| crystal | symmetry | method | K_0 [GPa] |
|---|---|---|---|
| Zn₆Pd₄Rh₄Te | P4mm, #99 | r²SCAN | 162 |